Calculated properties

BLYP+D3(BJ) gives the Vac_Sr⁰ defect in Sr₂InSbO₆ [C2/m, no. 12] (30-atom cell, from the pure elements) (remark: doubtful: it includes the strain energy of another functional's geometry) a formation energy of 10.8 eV.
DFT-PBEsol gives the Pb_Mo defect (next to 9 Mo, 2 Ta and 3 Ti) in intermetallic Ti₃TaMo₈ [Immm, no. 71] (1 in 24) a DOS near EF (about ±0.4 eV) of 0.750 states/eV per atom.
MS2 gives the Vac_Rh⁰ defect in intermetallic RuRh₂ [I4/mmm, no. 139] (27-atom cell, Ru-rich) (remark: doubtful: it includes the strain energy of another functional's geometry) a formation energy of 3.0 eV.
hybrid DFT (HSE06) predicts that PdB₁₁Si₄ [P1, no. 1] (far pair) has a computed largest gap near EF of 0.380 eV and a computed energy gap between occupied and unoccupied states of 0.380 eV.
rVV10 gives the Al_Pt⁰ defect (site 1 of 2) in intermetallic Pt₃Cu₂Al₁₀ [C2/m, no. 12] (45-atom cell, from the pure elements) (remark: doubtful: it includes the strain energy of another functional's geometry) a formation energy of 2.8 eV.
DFT-PBEsol predicts that a (100)-oriented slab of intermetallic ScNiSn (about 10 Å thick, with Si for the outermost Sn) has a DOS near EF (about ±0.2 eV) of 0.578 states/eV per atom.
DFT-PBEsol predicts that intermetallic MoWPt₄Ni₃ [Cm, no. 8] has a mean atomic volume of 13 Å^3/atom.
HISS predicts that the sodium samarium telluride NaSmTe₂ [R-3m, no. 166] has a magnetic moment per atom of 1.2 μB/atom.
r²SCAN+D3(BJ) gives the Al_C defect in copper(I) dicyanamide (CuC₂N₃) [Cmcm, no. 63] (1 in 12) a computed largest gap near EF of 1.578 eV and a computed energy gap between occupied and unoccupied states of 0.168 eV.
r²SCAN+rVV10+SOC gives the S_P defect in yttrium platinum phosphide YPt₃P [Pm, no. 6] (1 in 6) (remark: doubtful: it includes the strain energy of another functional's geometry) a substitutional energy of 1.2 eV.
DFT-PBEsol gives a (001)-oriented surface of intermetallic CaPdIn₂ [Cmcm, no. 63] (7.7 Å film) a work function φ of 3.9 eV.
DFT (r2SCAN) gives the Mn_Co⁰ defect (site 4 of 5) in manganese iron cobalt boride Mn₂FeCo₅B₄ [Cm, no. 8] (36-atom cell) a DOS near EF (about ±0.4 eV) of 0.524 states/eV per atom, a spin polarisation near the Fermi level of -35.03 %, a net spin magnetization integrated over the cell of 47.08 μB and a maximum local spin moment of 3.023 μB.